Computed values

Calculations on CsBaPtAu (space group Pmmn) with DFT (r2SCAN) yield an enthalpy of formation of -0.57 eV atom⁻¹.
With r2SCAN+D4, we obtain for Hf$_3$S$_{12}$Sc$_4$ (space group C2/m, monoclinic) an atomic volume of 21.9 A^3/atom.
Calculations on Co$_4$P$_3$S (space group Pm, monoclinic) with hybrid DFT (HSE06) yield a calculated VBM–CBM gap of 0.00 eV.
Calculations on ReSc$_{17}$Zr$_{18}$ (space group C2, monoclinic) with DFT-PBEsol yield a shear elastic modulus of 24 GPa and a modulus of elasticity of 64 GPa.
Calculations on B$_2$NiRhW$_2$ (1 2 0) (space group Pmn2$_1$, orthorhombic) (no spin) with DFT (r2SCAN) yield a γ$_{surf}$ of 2.73 J m-2.
With r2SCAN+U, we obtain for wolframite-type MgWO4 (space group P2/c) an enthalpy of formation of -2.60 eV atom⁻¹. Experiment gives it a formation enthalpy of -2.6172 eV/atom (298 K).
With r2SCAN+rVV10, we obtain for Sr2BiAlO6 (space group P21/c) a bulk modulus K of 157 GPa.
Calculations on Mo$_2$NbO$_3$ (space group P4/mmm, tetragonal) with DFT-PBEsol yield a magnetization M of 0.00 μB/atom.
Calculations on Cs2RbBi2Ta3O12 (space group P21/m) with r2SCAN+rVV10 yield a bulk modulus K of 39 GPa.
Calculations on Ac5Rh2O12 (space group C2/m) with DFT (r2SCAN) yield an enthalpy of formation of -2.75 eV atom⁻¹.
With r2SCANh, we obtain for Cu$_{12}$HgSe$_{24}$Si$_6$Sr$_5$ (space group C2, monoclinic) a magnetization M of 0.00 μB/atom.
Calculations on CdS$_3$Sr$_2$ (space group P$\bar{3}$m1, trigonal) with r2SCAN+rVV10 yield a hydrogenic donor ionization energy E$_D$ of 23.6 meV, an effective Bohr radius of a hydrogenic donor of 21.0 Å and a total (electronic + ionic) dielectric constant ε$_0$ for screening of a point charge of 14.4.
Calculations on Mg$_2$P$_6$Se$_9$Zn$_{16}$ (space group C222, orthorhombic) with r2SCAN+rVV10 yield an enthalpy of formation of -0.60 eV atom⁻¹.
With DFT (r2SCAN), we obtain for Fe$_2$Nb (3 3 1) (space group Fd$\bar{3}$m, cubic) a work function of 3.94 eV.
With DFT-PBEsol, we obtain for lithium niobate-type magnesium titanate (11$\bar{2}$6) (remark: may be polar) a γ$_{surf}$ of 1.58 J m-2.
Calculations on Ca$_2$Ge$_3$Th$_3$ (11$\bar{2}$2) (space group P6$_3$/mcm, hexagonal) with DFT-PBEsol yield a γ$_{surf}$ of 1.02 J m-2.
Calculations on Cl$_2$CsTbTe (space group Pnma, orthorhombic) with r2SCAN+rVV10 (remark: 4f moments left out) yield a magnetization M of 0.00 μB/atom.
Calculations on Ge$_2$Hf$_2$SbTe (space group P4/nmm, tetragonal) with r2SCAN+rVV10 yield an atomic volume of 20.8 A^3/atom.
Calculations on HgSe (space group C2/c) with PBEsol, with faces that a learned potential relaxed and DFT didn't yield a nanoparticle formation energy ΔE$_f$ at a size of 5 nm, using slab models relaxed only with a machine-learned interatomic potential of -0.106 eV atom⁻¹.
Calculations on Ag$_3$Mo$_2$O$_8$ (01$\bar{1}$2) (space group R$\bar{3}$m, rhombohedral) (slab: large) with DFT (r2SCAN) yield a F adsorption energy (r2SCAN) of 1.28 eV.
Calculations on VPd2 (space group Immm) with DFT (r2SCAN) yield an enthalpy of formation of -0.32 eV atom⁻¹.
With DFT (r2SCAN), we obtain for a neutral Fe vacancy in Fe2VAl (space group I4/mmm) (Fe-rich) a formation enthalpy of 1.86 eV.
With DFT (r2SCAN), we obtain for Mn6B2C (space group C2/m) an enthalpy of formation of -0.14 eV atom⁻¹.
Calculations on N$_{12}$Na$_3$Ti$_8$ (space group P$\bar{3}$m1, trigonal) with DFT (r2SCAN) yield a shear elastic modulus of 87 GPa and a modulus of elasticity of 218 GPa.